monoclinic BiHg2Ba4AsSb2 (space group Pm)
functional: HSE06
shear modulus (Hill average): 12.09 GPa
Young's modulus (Hill average): 31.91 GPa
highest zone-centre vibration of the computed cell: 159.8 cm⁻¹
Poisson's ratio (Hill average): 0.320
longitudinal speed of sound in a polycrystal: 2.616 km/s
transverse speed of sound in a polycrystal: 1.347 km/s

tetragonal Sn2ScMg (space group P4/mmm)
functional: MACE-MPA-0 (machine-learned potential)
shear modulus (Hill average): 18.62 GPa
Young's modulus (Hill average): 50.35 GPa
elastic constant C11: 71.22 GPa
elastic constant C12: 54.80 GPa
elastic constant C13: 39.52 GPa
elastic constant C33: 101.0 GPa

monoclinic VSCl (space group C2/m)
functional: r2SCAN+D3(BJ)
remark: doubtful
shear modulus (Hill average): 20.33 GPa
Young's modulus (Hill average): 51.23 GPa
Poisson's ratio (Hill average): 0.260

La3YAs4 (space group Cmmm)
functional: MACE-MPA-0 (machine-learned potential)
shear modulus (Hill average): 43.59 GPa
Young's modulus (Hill average): 106.6 GPa
Poisson's ratio (Hill average): 0.223
longitudinal speed of sound in a polycrystal: 4.568 km/s
transverse speed of sound in a polycrystal: 2.728 km/s
elastic Debye temperature: 294.1 K

trigonal Bi2CaSrLi2 (space group P-3m1)
functional: PBEsol
shear modulus (Hill average): 27.64 GPa
Young's modulus (Hill average): 65.13 GPa
elastic constant C11: 78.52 GPa
elastic constant C12: 14.41 GPa
elastic constant C13: 17.91 GPa

In4S4TeSe (space group Imm2)
functional: PBEsol
shear modulus (Hill average): 10.68 GPa
Young's modulus (Hill average): 26.50 GPa
Poisson's ratio (Hill average): 0.240
longitudinal speed of sound in a polycrystal: 2.701 km/s
transverse speed of sound in a polycrystal: 1.580 km/s

orthorhombic Al4YZn (space group Immm)
functional: SevenNet-l3i5 (machine-learned potential)
shear modulus (Hill average): 29.22 GPa
Young's modulus (Hill average): 77.49 GPa
Poisson's ratio (Hill average): 0.326
longitudinal speed of sound in a polycrystal: 5.462 km/s
transverse speed of sound in a polycrystal: 2.774 km/s
elastic Debye temperature: 346.2 K

B2Al4Sb5As (space group P3m1)
functional: PBEsol
shear modulus (Hill average): 35.28 GPa
Young's modulus (Hill average): 89.50 GPa
elastic constant C11: 109.0 GPa
elastic constant C12: 38.97 GPa
elastic constant C13: 34.61 GPa
elastic constant C33: 149.7 GPa

trigonal SnSi2Ge3 (space group P3m1)
functional: PET-OMat-S (machine-learned potential)
shear modulus (Hill average): 38.36 GPa
Young's modulus (Hill average): 94.62 GPa
elastic constant C11: 113.0 GPa
elastic constant C12: 33.47 GPa
elastic constant C13: 27.72 GPa
elastic constant C33: 128.7 GPa

tetragonal Mn2GeSe4 (space group I-42m)
functional: SevenNet-l3i5 (machine-learned potential)
remark: doubtful: it relaxed to a cell whose proportions differ from the given one's by over 8%
shear modulus (Hill average): 11.43 GPa
Young's modulus (Hill average): 30.81 GPa
Poisson's ratio (Hill average): 0.348
longitudinal speed of sound in a polycrystal: 3.372 km/s
transverse speed of sound in a polycrystal: 1.628 km/s
elastic Debye temperature: 180.7 K

tetragonal AlGaNiPd (space group P4mm)
functional: SevenNet-l3i5 (machine-learned potential)
remark: doubtful: it relaxed to a cell whose proportions differ from the given one's by over 8%
shear modulus (Hill average): 27.42 GPa
Young's modulus (Hill average): 77.24 GPa
elastic constant C11: 165.3 GPa
elastic constant C12: 116.9 GPa
elastic constant C13: 135.9 GPa
elastic constant C33: 165.0 GPa

SrGaAs (space group P3m1)
functional: PET-OMAD-S (machine-learned potential)
shear modulus (Hill average): 22.02 GPa
Young's modulus (Hill average): 56.43 GPa
elastic constant C11: 79.64 GPa
elastic constant C12: 27.60 GPa
elastic constant C13: 32.34 GPa
elastic constant C33: 50.58 GPa